First-principles data

| crystal | case | theory | pair binding energy (energy cost of separating the pair) for Ca_Hf^2- + In_Hf^1- -> (Ca_Hf–In_Hf)^3- [eV] |
|---|---|---|---|
| monoclinic HfO2 | calcium–indium complex (CaHf–InHf) | r²SCAN | -0.33 |